Simulation summary

## CaAgAsO₄ (space group Cmcm, no. 63)
r2SCAN results
lowest zone-center optical phonon frequency: 37 cm-1
highest zone-centre vibrational wavenumber excluding the longitudinal-optical (LO) shift: 855 cm-1

## Gd₄Ga₂O₉ (space group P2₁/c, no. 14)
r2SCAN results
lowest zone-center optical phonon frequency: 59 cm-1

## LiInF₄ (space group Pbcn, no. 60)
lattice dynamics at Γ (perturbation theory in HSE06, with r²SCAN's k-mesh correction) results
lowest zone-center optical phonon frequency: 59 cm-1
highest zone-centre vibrational wavenumber excluding the longitudinal-optical (LO) shift: 564 cm-1

## GdScO₃ (space group Pnma, no. 62)
r2SCAN results
lowest zone-center optical phonon frequency: 84 cm-1

## Sr23ZnNi24O72 (space group Cm)
r²SCAN+U results
lowest zone-center optical phonon frequency: 58 cm-1
highest zone-centre vibrational wavenumber excluding the longitudinal-optical (LO) shift: 693 cm-1

## NiZr(BO3)2 (space group R-3)
r²SCAN+U results
lowest zone-center optical phonon frequency: 171 cm-1

## Mg₄Mo₂O₉ (space group C2/c, no. 15)
r2SCAN results
lowest zone-center optical phonon frequency: 76 cm-1

## ZnGaPS (space group R3m, no. 160)
r²SCAN+rVV10 results
lowest zone-center optical phonon frequency: 76 cm-1
highest optical phonon frequency for q → 0 including the nonanalytic term: 407 cm-1